Within DFT (LDA), the (110) surface of Pd8Sn in I4/mmm (17.6 Å film) (remark: doubtful: it includes the strain energy of another functional's geometry) is found to have a surface energy of 2.09 J m⁻². Within DFT-PBEsol, NbVN2(100) in No. 44 (7.1 Å film) is found to have a surface energy of 3.20 J m⁻². TiMo2NbC4(010) in No. 12 (7.7 Å film) was studied in PET-OMAD-S (machine-learned potential), where its surface energy equals 2.96 J m⁻². Within HSE12, the (100) surface of Zn6S5Se in C2 (11.5 Å film) (remark: doubtful: it includes the strain energy of another functional's geometry) is found to have a surface energy of 0.48 J m⁻². VMo2(010) in No. 63 (19.5 Å film) was studied in PET-OMAD-S (machine-learned potential), where its surface energy equals 3.03 J m⁻². indium bismuthide(11-20) in No. 187 (8.6 Å film) was studied in MACE-MPA-0 (machine-learned potential), where its surface energy equals 0.25 J m⁻². Within MS-PBEl, RhSbO4(010) in No. 14 (4.6 Å film) (remark: doubtful: it includes the strain energy of another functional's geometry) is found to have a surface energy of 1.00 J m⁻². Sc4AuGa3(110) in No. 123 (11.8 Å film) was studied in DFT-r2SCAN, where its surface energy equals 1.22 J m⁻². Within DFT-PBEsol, the (10-10) surface of KYTe2 in R-3m (12.8 Å film) is found to have a surface energy of 0.95 J m⁻². Within MACE-MPA-0 (machine-learned potential), Ba2Ag6In(10-10) in No. 164 (10.9 Å film) is found to have a surface energy of 0.44 J m⁻². Ca4RhAg3(10-10) in No. 166 (5.8 Å film) was studied in DFT (LDA) (remark: doubtful: it includes the strain energy of another functional's geometry), where its surface energy equals 1.03 J m⁻². Within HISS, MgPtAgGa(110) in No. 216 (6.7 Å film) (remark: doubtful: it includes the strain energy of another functional's geometry) is found to have a surface energy of 0.96 J m⁻².